Simulation summary

A Tcᵢ center in Si (charge -1, spin 1, about Td symmetry, nucleus: Si with 4 Si at 2.35 to 2.36 Å, 8.17 Å from the atom with the most spin, mean of 12 alike) was studied in PBEsol on HSE06 geometries (remark: sensitive to the k-mesh), where its atomic spin population (Voronoi partitioning) equals 0.007 electrons.